DFT results

At the r2SCAN on HSE06 geometries level, a pair made of Ga-site Li and Ga-site Ti in β-Ga2O3 in C2/m (charge 0, spin 1/2, on the Ga site with 4 O at a mean 1.84 Å and the Ga site with 6 O at a mean 2.00 Å, about C1 symmetry, nucleus: Li with 4 O at 1.84 to 1.95 Å, part of the defect, 1.95 Å from the atom with the most spin) shows an isotropic ⁷Li hyperfine coupling a of -2.62 MHz, an axial ⁷Li hyperfine coupling b (A∥ = a + 2b) of 2.54 MHz, a quadrupole coupling eQVzz/h of ⁷Li of -0.15 MHz and a net spin on the atom (in its Voronoi cell) of -0.004 electrons.

At the PBEsol on HSE06 geometries level, a pair made of Al-site Ga and Al-site Li in Al1 N1 (charge 0, spin 1, about Cs symmetry, nucleus: Li with 4 N at 1.90 to 2.27 Å, part of the defect, 2.21 Å from the atom with the most spin) shows an isotropic ⁷Li hyperfine coupling a of -5.83 MHz, an axial ⁷Li hyperfine coupling b (A∥ = a + 2b) of -0.84 MHz, a quadrupole coupling eQVzz/h of ⁷Li of 0.34 MHz and a net spin on the atom (in its Voronoi cell) of 0.057 electrons.